DFT results

formula	symmetry	case	functional	result
CdZn3SnO6	R3m, No. 160	+2.25% shear, axes [1-100] and [0001]	DFT (PBEsol)	theoretical band gap 0.0 eV
ZnSn3O4	I4mm, No. 107	-	rVV10	volume 18 Å³ per atom
C6H8Te4	P1, No. 1	under 4 GPa	r2SCAN+rVV10	theoretical smallest direct gap 0.649 eV
BaLuAgS3	Cmcm, No. 63	-	r2SCAN meta-GGA	volume 24 Å³ per atom
Cu2MoCl6	R-3, No. 148	+1.5% (0001) biaxial strain	r2SCAN+D3(BJ)	strain normal to the (0001) plane -0.554 %
HfSeH2	R3m	-	HSE06 hybrid DFT	volume 12 Å³ per atom
montroydite (HgO)	Pnma	-2.4% biaxial strain in the (010) plane, other dimensions held	HSE06+D3	theoretical smallest direct gap 3.101 eV; energy relative to the unstrained cell 8.036 meV/atom; mean in-plane stress, positive in tension -3.175 GPa
Fe5Te4	I4/m, No. 87	-	MACE-MPA-0 (machine-learned potential)	lowest optical phonon at the zone centre (negative if imaginary) 67.47 cm⁻¹